First-principles data

[Ru(C6H5O)(H2O)5]²⁺ in aqueous solution (octahedral, doublet, ligand bound by 1 phenolic O; ligand, in any protonation state: phenolate) was studied in B3LYP-D4/C-PCM with no outer waters, where its bond length from Ru to the ligand's phenolic O equals 1.929 Å, its minimum Ru–O(H2O) bond distance equals 2.060 Å and its largest Ru–Ow bond distance equals 2.112 Å.